Computed values

compound & case & theory & remark & result \\
\hline
non-polar orthorhombic (Pbcn) Hf0.5Zr0.5O2 with Ba on 3.12% of the cation sites and W on 3.12% of the cation sites & stress-free, one quasi-random Hf15Zr15BaWO64 cell & r2SCAN+rVV10 & - & effective CN of Ba 7.1; mean interatomic distance from Ba to its bonded neighbors 2.555 angstrom; effective CN of Hf 5.8; mean interatomic distance from Hf to its bonded neighbors 2.082 angstrom; effective CN of Zr 5.8; mean interatomic distance from Zr to its bonded neighbors 2.103 angstrom \\
antimony atom replacing selenium in a free-standing 1T-SnSe$_{2}$ monolayer & - & r2SCAN+rVV10 & the same atoms are lower as another defect; such values missed their lab check & double donor level (2+/+) above E$_{v}$ -0.54 eV; double donor level (2+/+) below E$_{c}$ 1.64 eV; (+2/+1) charge transition level relative to the vacuum level -6.87 eV \\
gaseous Ti(SH) & name: (sulfanyl)titanium & binary-encounter-Bethe (BEB) theory on Hartree-Fock orbitals with an ωB97M-V threshold & not checked against measurements; its ionization threshold is unsure & Maxwellian EII rate coefficient at kT_e = 2 eV 1.6e-15 m³/s; Maxwellian EII rate coefficient at kT_e = 3 eV 7.4e-15 m³/s \\
N_O with added H near the a-HfO$_{2}$/a-InGaZn$_{4}$O$_{7}$ interface & 0.5 Å into the amorphous InGaZn4O7 from interface 1 & TASK & one site in one model; the glass itself may hold the carrier; the passivant doesn't stay bonded at the defect; includes a wider rearrangement of the stack; its depth differs with its charge; the same calculation in HSE06 missed its lab check & Fermi level above the amorphous InGaZn$_{4}$O$_{7}$ VBM at which charge states +3 and +2 have equal formation energy 0.55 eV; Fermi level above the amorphous InGaZn$_{4}$O$_{7}$ VBM at which charge states +3 and 0 have equal formation energy 0.56 eV \\